Calculated properties

According to DFT-r2SCAN, C diffusion along the Σ9 (114)[1-10] symmetric tilt grain boundary in bcc Mo (remark: this method missed its lab check) has a segregation energy from its most stable site in bulk Mo (negative if bound) of -2.73 eV.